Computed values

At the r2SCAN level, AlSc2YN4 (space group Cmmm) (ε_biax = +1.2% in the (010) plane) shows a longest distance from Sc to its first shell of neighbours of 2.276 Å and a strain normal to the (010) plane of -1.090 %.

According to HSE06, scandium tantalate (space group C2/c) (ε_biax = -2.4% in the (001) plane) has a longest distance from Sc to its first shell of neighbours of 2.344 Å and a strain normal to the (001) plane of 2.301 %.

According to r2SCAN, thortveitite (scandium disilicate) (at 6 GPa) has a longest distance from Sc to its first shell of neighbours of 2.162 Å and a change in volume of -3.302 %.

According to r2SCAN, ScYN2 (space group Pmmn) (ε_biax = -0.75% in the (001) plane) has a longest distance from Sc to its first shell of neighbours of 2.350 Å and a strain normal to the (001) plane of 0.365 %.

According to r2SCAN, Ta2ScLaO8 (space group C2) (ε_biax = -1% in the (100) plane) has a longest distance from Sc to its first shell of neighbours of 2.554 Å and a strain normal to the (100) plane of 0.819 %.

According to r2SCAN, InSc2N3 (space group Immm) (at 15 GPa) has a longest distance from Sc to its first shell of neighbours of 2.236 Å and a change in volume of -6.260 %.

At the r2SCAN level, scandium monogermanide (space group Cmcm) shows a longest distance from Sc to its first shell of neighbours of 3.037 Å.

At the r2SCAN level, Sc3As2S (space group Immm) (at 20 GPa) shows a longest distance from Sc to its first shell of neighbours of 2.576 Å and a change in volume of -14.31 %.

At the r2SCAN level, Sc3K3Se2STe3 (space group Cm) (-0.8% uniaxial strain parallel to [100]) shows a longest distance from Sc to its first shell of neighbours of 2.955 Å and a mean transverse strain of 0.200 %.